Calculated properties

TaPtZn2 (P4mm) was studied in DFT-PBEsol, where its resistivity ρ at 300 K equals 21 uOhm cm.

Within DFT-PBEsol, Hf2WRu (P4/mmm) is found to have a resistivity ρ at 300 K of 10 uOhm cm.

TiVW2 (P4/mmm) was studied in DFT-PBEsol, where its resistivity ρ at 300 K equals 15 uOhm cm.

NbO (Pm-3m) (ε_[111] = -1%, uniaxial) was studied in DFT-PBEsol, where its resistivity ρ at 300 K equals 14 uOhm cm. As measured, unstrained NbO (Pm-3m) has a resistivity of 20 μΩ cm (300 K, approximate, NbOx with x 0.98 to 1.02).

Within DFT (r2SCAN), Ta2V4C3N3 (P3m1) is found to have a resistivity ρ at 300 K of 67 uOhm cm.

LaAuSi (I-4m2) was studied in DFT (r2SCAN), where its resistivity ρ at 300 K equals 81 uOhm cm.

Within DFT-PBEsol, AgCu2Al (Ama2) (on the lattice of AgCu2Sn) is found to have a resistivity ρ at 300 K of 11 uOhm cm.

Within DFT (r2SCAN), Y3Zn (P4/mmm) is found to have a resistivity ρ at 300 K of 95 uOhm cm.